1. L12 Pd3Sn (Pm-3m), W substituting for Sn, 1 in 8: optB88-vdW (remark: doubtful: it includes the strain energy of another functional's geometry) substitution energy E$_{sub}$ 2.08 eV